formula  space group  theory  remark  result
Rb2Pm2PaS6  C2/m  HSE06  4f levels left out  theoretical band gap 1.88 eV
Rb3LaBi2Te6  C2/m  r²SCAN+rVV10  -  avg. Bader charge (Rb) 0.77 e; avg. Bader charge (La) 1.76 e; avg. Bader charge (Bi) 0.91 e; avg. Bader charge (Te) -0.98 e